Computed values

Ga$_{2}$Cu$_{2}$ScCa [P$\bar{3}$m1] by r²SCAN => mean imaginary part of the interband dielectric function from 800 to 2500 nm 17
Rh$_{4}$ZrMg$_{2}$Ge [P4/mmm] by r²SCAN => mean imaginary part of the interband dielectric function from 800 to 2500 nm 28
Al$_{3}$Ag$_{2}$IrZr$_{2}$Hf [Amm2] by r²SCAN => mean imaginary part of the interband dielectric function from 800 to 2500 nm 30
AuPt$_{2}$Ba$_{2}$ [C2/c] by r²SCAN => mean imaginary part of the interband dielectric function from 800 to 2500 nm 20
MoNb$_{5}$Sb$_{2}$ [P$\bar{4}$m2] by r²SCAN => mean imaginary part of the interband dielectric function from 800 to 2500 nm 46
Hf$_{2}$GeAs [R$\bar{3}$m] by r²SCAN => mean imaginary part of the interband dielectric function from 800 to 2500 nm 8.1
Ga$_{2}$Nb$_{2}$Hf [P4/mbm] by r²SCAN => mean imaginary part of the interband dielectric function from 800 to 2500 nm 24
Rh$_{4}$La$_{2}$CaAs$_{3}$ [P$\bar{4}$m2] by r²SCAN => mean imaginary part of the interband dielectric function from 800 to 2500 nm 22